DFT results

crystal & system & theory & remark & result \\
\hline
OH-terminated amorphous Al$_2$O$_3$ (7.2 OH nm⁻²) & reaction [C4H12NSi]* + Mo(MeCp)(CO)2(NO) → [C4H12NSi]Mo(MeCp)(CO)(NO)* + CO (Mo(MeCp)(CO)2(NO) = dicarbonyl(methylcyclopentadienyl)(nitrosyl)molybdenum) at a full inhibitor layer of bis(dimethylamino)dimethylsilane (bound by SiMe2(NMe2)2 + H* → SiC4H12N* + C2H7N; 1.8 per nm²), 1.11 nm² cell, gas at 10 Pa & transition-state theory on HSE06-D3(BJ)//r2SCAN+rVV10 & not checked against measurements; an unconfirmed saddle; one patch of a glass that a learned potential made; the slab has a lower form; with estimated vibrations & Arrhenius E$_a$ of the reaction from the adsorbed state at 250 °C 2.07 eV; log10 of the surface reaction rate constant relative to the adsorbed state, k in s⁻¹, T = 250 °C -8.6; log10 of the rate constant of the reverse reaction in s⁻¹ at 250 °C 4.3; lg of the reactive collision probability at the surface at 250 °C -21.1 \\
OH-terminated amorphous TiO$_2$ (4.1 OH nm⁻²) & reaction O-H* + Ru(tmm)(CO)3 → O-Ru(CO)3(tmm·H)* (Ru(tmm)(CO)3 = tricarbonyl(trimethylenemethane)ruthenium) at a full inhibitor layer of acetylacetone (enol) (bound by Hacac + OH* → C5H7O2* + H2O; 2.0 per nm²), less one molecule per cell,, 1.46 nm² cell, gas at 10 Pa & transition-state theory on optB88-vdW//r2SCAN+rVV10 & not checked against measurements; one patch of a glass that a learned potential made; with estimated vibrations & Arrhenius E$_a$ of the reaction from the adsorbed state at 250 °C 1.01 eV; log10 of the surface reaction rate constant relative to the adsorbed state, k in s⁻¹, T = 250 °C 3.0; log10 of the rate constant of the reverse reaction in s⁻¹ at 250 °C 5.6; log10(forward TOF / s⁻¹) at 250 °C, without the back reaction -2.2 \\
OH-terminated amorphous SiO$_2$ (4.1 OH nm⁻²) & reaction O-H* + MoOCl4 → O-MoOCl3* + HCl at a full inhibitor layer of acetic acid (bound by AcOH + OH* → C2H3O2* + H2O; 3.4 per nm²), less one molecule per cell,, 1.45 nm² cell, gas at 10 Pa & transition-state theory on rev-vdW-DF2//r2SCAN+rVV10 & not checked against measurements; one patch of a glass that a learned potential made; the slab has a lower form; with estimated vibrations & Arrhenius E$_a$ of the reaction from the adsorbed state at 400 °C 1.11 eV; log10 of the surface reaction rate constant relative to the adsorbed state, k in s⁻¹, T = 400 °C 4.9; log10 of the rate constant of the reverse reaction in s⁻¹ at 400 °C 7.1; lg of the reactive collision probability at the surface at 400 °C -6.5 \\
Ru(0001), with a quarter layer of O in hcp hollows (2×2) & reaction HfCl4 → HfCl3* + Cl*, 1.01 nm² cell, gas at 10 Pa & transition-state theory on rev-vdW-DF2//r2SCAN+rVV10 & this method missed its lab check on sticking probabilities & Arrhenius E$_a$ of the reaction from the adsorbed state at 250 °C 0.39 eV; log10 of the surface reaction rate constant relative to the adsorbed state, k in s⁻¹, T = 250 °C 9.0; log10 of the rate constant of the reverse reaction in s⁻¹ at 250 °C 9.0; log10(forward TOF / s⁻¹) at 250 °C, without the back reaction 4.1 \\
amorphous Si$_3$N$_4$ with 4.3 NH$_2$ and 4.3 NH per 100 Å² of surface & reaction N-H* + Hf(NMe2)4 → N-Hf(NMe2)3* + HNMe2 (Hf(NMe2)4 = tetrakis(dimethylamido)hafnium) at a full inhibitor layer of CF3COOH (bound by CF3COOH + NH2* → C2O2F3* + NH3; 3.4 per nm²), less one molecule per cell,, 1.16 nm² cell, gas at 10 Pa & transition-state theory on ωB97M-V//r2SCAN+rVV10 & not checked against measurements; its edge-sharing tetrahedra may be unusually reactive; one patch of a glass that a learned potential made; the slab has a lower form; with estimated vibrations & Arrhenius E$_a$ of the reaction from the adsorbed state at 250 °C 0.65 eV; log10 of the surface reaction rate constant relative to the adsorbed state, k in s⁻¹, T = 250 °C 3.1; log10 of the rate constant of the reverse reaction in s⁻¹ at 250 °C 11.5; lg of the reactive collision probability at the surface at 250 °C -8.9 \\
clean TiN(100) & reaction Ru(EtCp)2 → C14H17Ru* + H* (by C-H scission, on the surface's metal atoms; Ru(EtCp)2 = bis(ethylcyclopentadienyl)ruthenium) at a full inhibitor layer of aniline (bound by aniline → C6H6N* + ½ H2; 4.5 per nm²), 1.78 nm² cell, gas at 10 Pa & transition-state theory on optB88-vdW//r2SCAN+rVV10 & not checked against measurements; from a constrained structure, not a true saddle; with estimated vibrations & Arrhenius E$_a$ of the reaction from the adsorbed state at 250 °C 2.81 eV; log10 of the surface reaction rate constant relative to the adsorbed state, k in s⁻¹, T = 250 °C -13.5; lg of the reactive collision probability at the surface at 250 °C -26.1 \\
Si(100)-(2×1):H with one H per dimer atom & reaction AsH3 → AsH2* + H* (opening one of the surface's Si-Si bonds), 1.18 nm² cell, gas at 10 Pa & transition-state theory on r2SCAN+rVV10 & this method missed its lab check on sticking probabilities & Arrhenius E$_a$ of the reaction from the adsorbed state at 250 °C 1.75 eV; log10(ν / s⁻¹) of the reaction out of the adsorbed state at 250 °C 11.7; log10 of the surface reaction rate constant relative to the adsorbed state, k in s⁻¹, T = 250 °C -5.2; log10 of the rate constant of the reverse reaction in s⁻¹ at 250 °C -6.8; lg of the reactive collision probability at the surface at 250 °C -18.8 \\
bare tungsten(110) & reaction Mo(C6H6)2 → C12H11Mo* + H* (by C-H scission) at a full inhibitor layer of acetylacetone (enol) (bound by Hacac → C5H7O2* + ½ H2; 2.7 per nm²), less one molecule per cell,, 1.48 nm² cell, gas at 10 Pa & transition-state theory on optB88-vdW//r2SCAN+rVV10 & not checked against measurements; a spectator ligand has slipped on or left its metal; other bonds change too; with estimated vibrations & Arrhenius E$_a$ of the reaction from the adsorbed state at 250 °C 0.13 eV; log10 of the surface reaction rate constant relative to the adsorbed state, k in s⁻¹, T = 250 °C 11.8; log10 of the rate constant of the reverse reaction in s⁻¹ at 250 °C 5.8 \\
bare Cu(111) & reaction HfCl4 → HfCl3* + Cl* at a full inhibitor layer of methanesulfonic acid (bound by MeSO3H → CH3SO3* + ½ H2; 5.4 per nm²), 1.48 nm² cell, gas at 10 Pa & transition-state theory on optB88-vdW//r2SCAN+rVV10 & not checked against measurements; an inhibitor lifts off the surface, over an unknown barrier; from a constrained structure, not a true saddle; includes a rearrangement of the surface; the inhibitors move aside, over an unknown barrier; the reference layer relaxed to a lower form; the top may be a constrained point on the way into the layer; with estimated vibrations & Arrhenius E$_a$ of the reaction from the adsorbed state at 250 °C 0.51 eV; log10 of the surface reaction rate constant relative to the adsorbed state, k in s⁻¹, T = 250 °C 8.5; log10 of the rate constant of the reverse reaction in s⁻¹ at 250 °C -0.6; lg of the reactive collision probability at the surface at 250 °C 0.0 \\
amorphous MoO3 with 4.1 OH per nm² (a model of molybdenum's native oxide) & reaction MoCp2H2 → MoH(C5H5)2* + H* (MoCp2H2 = bis(cyclopentadienyl)dihydridomolybdenum), 1.46 nm² cell, gas at 10 Pa & transition-state theory on HSE06-D3(BJ)//r2SCAN+rVV10 & r2SCAN+rVV10 missed its lab check on sticking probabilities; one patch of a glass that a learned potential made; the path was followed in a higher electronic state; with estimated vibrations & Arrhenius E$_a$ of the reaction from the adsorbed state at 250 °C 1.56 eV; log10 of the surface reaction rate constant relative to the adsorbed state, k in s⁻¹, T = 250 °C -1.2; log10 of the rate constant of the reverse reaction in s⁻¹ at 250 °C 11.1; log10(forward TOF / s⁻¹) at 250 °C, without the back reaction -1.2 \\
OH-terminated amorphous HfO$_2$ (6.7 OH nm⁻²) & reaction Hf(NMe2)4 → HfC8H24N4(H)* (in which the surface's O-H bond parts, with what it took from the surface in brackets; Hf(NMe2)4 = tetrakis(dimethylamido)hafnium) at a full inhibitor layer of aniline (bound by aniline + OH* → C6H6N* + H2O; 4.2 per nm²), less one molecule per cell,, 1.19 nm² cell, gas at 10 Pa & transition-state theory on rev-vdW-DF2//r2SCAN+rVV10 & not checked against measurements; from a constrained structure, not a true saddle; one patch of a glass that a learned potential made; with estimated vibrations & Arrhenius E$_a$ of the reaction from the adsorbed state at 250 °C 0.12 eV; log10 of the surface reaction rate constant relative to the adsorbed state, k in s⁻¹, T = 250 °C 8.8; log10 of the rate constant of the reverse reaction in s⁻¹ at 250 °C 12.3; log10(forward TOF / s⁻¹) at 250 °C, without the back reaction -0.2 \\
amorphous Ta2O5 with 4.7 OH per nm², carrying the product of O-H* + Ru(dmbd)(CO)3 → O-Ru(CO)3(dmbd·H)* & reaction Ru(CO)3(dmbd·H)* + H2 → RuH(CO)3* + dmbd·H2, 1.27 nm² cell, gas at 10 Pa & transition-state theory on r2SCAN+rVV10 & not checked against measurements; a higher saddle may lie on the way; one patch of a glass that a learned potential made; the precursor's own reaction is doubtful; the slab has a lower form & Arrhenius E$_a$ of the reaction from the adsorbed state at 250 °C 0.73 eV; log10(ν / s⁻¹) of the reaction out of the adsorbed state at 250 °C 10.7; log10 of the surface reaction rate constant relative to the adsorbed state, k in s⁻¹, T = 250 °C 3.7; log10 of the rate constant of the reverse reaction in s⁻¹ at 250 °C 6.0; lg of the reactive collision probability at the surface at 250 °C -8.8 \\
hydroxylated m-ZrO$_2$($\bar{1}$11) surface (4.5 bridging OH/nm²) & reaction O-H* + HfCl4 → O-HfCl3* + HCl at a full inhibitor layer of bis(dimethylamino)dimethylsilane (bound by SiMe2(NMe2)2 + H* → SiC4H12N* + C2H7N; 2.3 per nm²), 1.33 nm² cell, gas at 10 Pa & transition-state theory on HSE06-D3(BJ)//r2SCAN+rVV10 & not checked against measurements; a higher saddle may lie on the way; from a constrained structure, not a true saddle; the reference layer relaxed to a lower form; the true top may be higher; with estimated vibrations & Arrhenius E$_a$ of the reaction from the adsorbed state at 250 °C 2.59 eV; log10 of the surface reaction rate constant relative to the adsorbed state, k in s⁻¹, T = 250 °C -12.7; lg of the reactive collision probability at the surface at 250 °C -25.6 \\
Cu$_2$O(100) slab with 5.6 bridge-bonded OH per nm² (native Cu oxide model) & reaction O-H* + MoCl5 → O-MoCl4* + HCl, 1.43 nm² cell, gas at 10 Pa & transition-state theory on HSE06-D3(BJ)//r2SCAN+rVV10 & r2SCAN+rVV10 missed its lab check on sticking probabilities; a lower path may exist; an electron probably moves on adsorption; includes a rearrangement of the surface; its electronic state is in doubt & Arrhenius E$_a$ of the reaction from the adsorbed state at 250 °C 0.48 eV; log10 of the surface reaction rate constant relative to the adsorbed state, k in s⁻¹, T = 250 °C 8.9 \\
Ge(100)-(2×1):H with one H per dimer atom & reaction Ge-H* + SiMe3(NMe2) → Ge-SiMe3* + HNMe2 (SiMe3(NMe2) = (dimethylamino)trimethylsilane), 1.28 nm² cell, gas at 10 Pa & transition-state theory on ωB97M-V//r2SCAN+rVV10 & r2SCAN+rVV10 missed its lab check on sticking probabilities & Arrhenius E$_a$ of the reaction from the adsorbed state at 250 °C 1.10 eV; log10 of the surface reaction rate constant relative to the adsorbed state, k in s⁻¹, T = 250 °C 0.4; log10 of the rate constant of the reverse reaction in s⁻¹ at 250 °C 1.3; lg of the reactive collision probability at the surface at 250 °C -12.4 \\